At the DFT-PBEsol level, the (110) surface of Heusler NbNi2Ga in Fm-3m (4.2 Å film) shows a density of electronic states g(E) within roughly 0.2 eV on either side of the Fermi level of 0.856 states/eV per atom.
At the DFT-PBEsol level, Ba1 Cu1 Sn1 in No. 12 shows a density of electronic states g(E) within roughly 0.2 eV on either side of the Fermi level of 0.593 states/eV per atom.
At the DFT-HSE06 level, a (112̄0)-oriented Fe1 Mn1 Ni2 surface in No. 160 (3.7 Å film) (remark: doubtful: the result may owe much to the strain of another method's geometry) shows a density of electronic states g(E) within roughly 0.2 eV on either side of the Fermi level of 0.172 states/eV per atom, a near-EF spin polarization of 25.75 % and a highest spin moment of any atom of 4.158 μB.
At the DFT (LDA) level, Ge1 S1 Y1 in No. 139 shows a density of electronic states g(E) within roughly 0.2 eV on either side of the Fermi level of 0.345 states/eV per atom.
At the MS1 level, a (001)-oriented Ba1 Cu1 Se2 surface in No. 129 (9.4 Å film) shows a density of electronic states g(E) within roughly 0.2 eV on either side of the Fermi level of 0.457 states/eV per atom.
According to DFT-PBEsol, a (101̄0)-oriented In5 Ni1 Y3 surface in No. 189 (6.4 Å film) (remark: doubtful) has a density of electronic states g(E) within roughly 0.2 eV on either side of the Fermi level of 0.933 states/eV per atom.
According to DFT-PBEsol, a film, in (100) orientation, of Au1 Ir1 Ti1 (about 13 Å thick (on the ordered crystal's own axes), with Ag for the outermost Au) has a density of electronic states g(E) within roughly 0.2 eV on either side of the Fermi level of 0.666 states/eV per atom.
At the DFT-HSE06 level, P4 V1 in No. 15 shows a density of electronic states g(E) within roughly 0.2 eV on either side of the Fermi level of 0.286 states/eV per atom.
According to HSE12s, a (010)-oriented Al6 Cu5 Ni1 surface in No. 65 (18.5 Å film) has a density of electronic states g(E) within roughly 0.2 eV on either side of the Fermi level of 0.162 states/eV per atom.
At the DFT-r2SCAN level, a (100) film of Zr2ZnIn (about 11 Å thick ({110} on the underlying tetragonal axes), with Ga for the outermost In) shows a density of electronic states g(E) within roughly 0.2 eV on either side of the Fermi level of 0.928 states/eV per atom.
According to DFT-PBEsol, Ga1 Ru5 Ti4 in No. 123 has a density of electronic states g(E) within roughly 0.2 eV on either side of the Fermi level of 0.276 states/eV per atom, a G_VRH of 112.3 GPa, an E_VRH of 290.1 GPa, an elastic stiffness constant C11 of 424.1 GPa, an elastic stiffness constant C12 of 137.4 GPa and an elastic stiffness constant C13 of 134.8 GPa.
At the DFT (LDA) level, Co1 Fe4 in No. 69 shows a density of electronic states g(E) within roughly 0.2 eV on either side of the Fermi level of 0.663 states/eV per atom, a near-EF spin polarization of -25.65 % and a highest spin moment of any atom of 2.614 μB.
According to v2-sregTM, a (100)-oriented Co1 Mn1 surface in No. 51 (9.7 Å film) has a density of electronic states g(E) within roughly 0.2 eV on either side of the Fermi level of 1.252 states/eV per atom.
According to DFT-PBEsol, the (101) surface of Y3ScAg2 in P4/mmm (6.8 Å film) has a density of electronic states g(E) within roughly 0.2 eV on either side of the Fermi level of 1.345 states/eV per atom.
According to DFT-r2SCAN, a (100)-oriented Cu1 La3 surface in No. 44 (9.0 Å film) has a density of electronic states g(E) within roughly 0.2 eV on either side of the Fermi level of 1.179 states/eV per atom.
At the DFT-r2SCAN level, the (100) surface of HfPd2Cu in Pmmn (4.5 Å film) shows a density of electronic states g(E) within roughly 0.2 eV on either side of the Fermi level of 0.422 states/eV per atom.
According to DFT-HSE06, a (112̄0)-oriented Ag1 Mn1 Se2 surface in No. 164 (7.5 Å film) has a density of electronic states g(E) within roughly 0.2 eV on either side of the Fermi level of 0.269 states/eV per atom, a near-EF spin polarization of 99.99 % and a highest spin moment of any atom of 4.339 μB.
At the DFT-PBEsol level, the (100) surface of Ru5Ir4 in I4/mmm (4.0 Å film) shows a density of electronic states g(E) within roughly 0.2 eV on either side of the Fermi level of 1.165 states/eV per atom.
According to DFT-PBEsol, a (001)-oriented As2 Ca1 Pd1 surface in No. 63 (9.3 Å film) has a density of electronic states g(E) within roughly 0.2 eV on either side of the Fermi level of 0.522 states/eV per atom.
At the r2SCAN+rVV10 level, the (10-10) surface of RhGe4 in P3121 (3.6 Å film) shows a density of electronic states g(E) within roughly 0.2 eV on either side of the Fermi level of 0.394 states/eV per atom.
At the r2SCAN+rVV10 level, a (010)-oriented Al4 Au1 Pd1 Y2 surface in No. 38 (8.7 Å film) shows a density of electronic states g(E) within roughly 0.2 eV on either side of the Fermi level of 0.469 states/eV per atom.
According to DFT-r2SCAN, the (010) surface of Sr2Pt2Sn in C2/c (8.9 Å film) has a density of electronic states g(E) within roughly 0.2 eV on either side of the Fermi level of 0.477 states/eV per atom.
According to DFT-r2SCAN, a (110)-oriented In5 Sc4 Ti1 surface in No. 123 (8.8 Å film) (remark: doubtful) has a density of electronic states g(E) within roughly 0.2 eV on either side of the Fermi level of 0.667 states/eV per atom.
At the DFT-PBEsol level, a film, in (001) orientation, of Fe2 Pt1 (about 11 Å thick) shows a density of electronic states g(E) within roughly 0.2 eV on either side of the Fermi level of 1.078 states/eV per atom, a near-EF spin polarization of -46.79 % and a highest spin moment of any atom of 2.925 μB.
At the mBEEF level, a (110)-oriented C1 Ti1 V1 surface in No. 109 (4.3 Å film) shows a density of electronic states g(E) within roughly 0.2 eV on either side of the Fermi level of 0.625 states/eV per atom.
According to DFT-HSE06, a film, in (100) orientation, of Ga3 In1 (about 8 Å thick ({110} on the underlying tetragonal axes), with Sn for the outermost Ga) has a density of electronic states g(E) within roughly 0.2 eV on either side of the Fermi level of 0.403 states/eV per atom.
At the DFT-r2SCAN level, a (112̄0)-oriented Pd1 Sb1 Sr1 surface in No. 187 (4.5 Å film) shows a density of electronic states g(E) within roughly 0.2 eV on either side of the Fermi level of 1.030 states/eV per atom.
According to HSEsol, a film, in (101̄0) orientation, of Cu1 Rh3 Ti2 (about 7 Å thick ({211} on the underlying cubic axes), with Ag for the outermost Cu) has a density of electronic states g(E) within roughly 0.2 eV on either side of the Fermi level of 0.545 states/eV per atom.
According to HISS, the (001) surface of Ca2Ni in Cmcm (7.9 Å film) has a density of electronic states g(E) within roughly 0.2 eV on either side of the Fermi level of 0.629 states/eV per atom.
According to PBEsol+SOC, Mn1 Sn1 in No. 191 has a density of electronic states g(E) within roughly 0.2 eV on either side of the Fermi level of 0.529 states/eV per atom, a highest spin moment of any atom of 2.381 μB and a maximum magnitude of the site-projected orbital moment of 0.025 μB.
According to r2SCAN+SOC, a (100)-oriented B4 Mo1 V2 surface in No. 71 (7.5 Å film) has a density of electronic states g(E) within roughly 0.2 eV on either side of the Fermi level of 0.463 states/eV per atom.
At the DFT-HSE06 level, a (101)-oriented Ca1 Cu2 La2 O6 surface in No. 139 (7.4 Å film) shows a density of electronic states g(E) within roughly 0.2 eV on either side of the Fermi level of 0.346 states/eV per atom.